First-principles data

compound; space group; functional; remark; result
orthorhombic MoB(111) slab; -; r2SCAN+rVV10; -; surface energy 2.98 J/m²
Ti9C2N4(0001) slab; P-3c1, no. 165; GGA-PBEsol; -; work function 4.49 eV
Sc3SiTe2; C2/m, no. 12; r2SCAN+rVV10; -; "elongation of the equilibrium shape 1; flatness of the equilibrium shape 1; share of the equilibrium shape on its main form of face 66 %; mean surface energy of the equilibrium shape 0.73 J/m²; formation energy of a 5 nm particle -1.055 eV per atom; sphericity of the equilibrium shape 0.81"
YSc17Ir6O36; P1, no. 1; r2SCANh; -; theoretical band gap 3.46 eV
Sr7PbBi2O2; I4/mmm, no. 139; r2SCAN+rVV10; -; net magnetic moment 0.00 μB per atom
Ag24P7NSe32; Cm; r2SCANh; -; formation energy -0.13 eV per atom
Ni7CrO16; P-3m1; r2SCAN+U+rVV10; the magnetic order is undecided; net magnetic moment 0.08 μB per atom
TmCuMo2O8(010) slab; P2/c, no. 13; r²SCAN; "about 1.3 eV more on a face of like energy; 4f levels left out"; "semilocal electron affinity 4.47 eV; semilocal ionisation energy 5.43 eV"